DFT results

## zirconium ruthenium carbide ZrRu$_{3}$C (Pm$\bar{3}$m), +1.5% shear strain between [001] and [110]
PBE results
density of states within about 0.2 eV of the Fermi level: 0.311 states/eV per atom
energy relative to the unstrained cell: 1.329 meV/atom
shear stress: 2.093 GPa